Computed values

r2SCAN+rVV10 run on Ni12AlP3 [P4/mmm], -0.8% biaxial strain in the (100) plane finished: density of states N(E) averaged over approximately E_F ± 0.4 eV = 0.725 states/eV per atom
OFR2 run on Ru2NbTa3 [P1, no. 1] (remark: doubtful: the cells may differ in a second way, such as a distortion that only some of them made, so their differences needn't come from the stated change) finished: density of states N(E) averaged over approximately E_F ± 0.4 eV = 0.745 states/eV per atom